DFT results

With r²SCAN, we obtain for Mg$_{4}$Ni$_{2}$PdCu (No. 12) a Ni–neighbour distance averaged over the 8 closest atoms of 2.668 Å.